1. reaction Co(iPr-amd)2(g) + 2/3 Si3H8(g) → CoSi2(s) + 4 CH3CCH(g) + 2 CH3CN(g) + 26/3 H2(g) + N2(g), iPr-amd: N,N'-diisopropylacetamidinate: optB88-vdW//rev-vdW-DF2 (remark: this method missed its lab check, putting depositions too far uphill) electronic reaction energy ΔE_r 10.74 eV, ΔG at 200 °C with each gas at 1 bar -0.84 eV, ΔG at 300 °C with each gas at 1 bar -2.83 eV, ΔG at 400 °C with each gas at 1 bar -4.83 eV
2. gas-phase dissociative electron attachment e⁻ + GeCl3(NHMe) → GeCl2(NHMe) + Cl⁻: CCSD(T)//ωB97X-D3(BJ) (remark: not checked against measurements) thermochemical threshold E_th(0 K) 0.37 eV
3. otherwise clean AlAs(110) surface, reaction In(CH3)2* → InCH3* + CH3* (decomposition of an adsorbed fragment; the group's CH3 moves to a surface Al atom that is three or more bonds from its site, and its In atom bonds to a surface As atom that is two bonds from its site) at two bonded surface atoms (Al-CH3 and As-In(CH3)2), A = 1.36 nm² per surface cell: RPBE//r2SCAN+rVV10 (remark: not checked against measurements) reaction energy, E(products) − E(reactants) 0.08 eV, E_rxn to the product, at the best site located -0.37 eV
4. Zn₃MgSe₄ (space group P4̄3m, cubic), cobalt dopant on a zinc site, ordered alloy: r²SCAN Bader charge on Co for defect charge state q = +1 0.91 e, Bader charge on Co for defect charge state q = 0 0.85 e, Bader charge on Co for defect charge state q = -1 0.54 e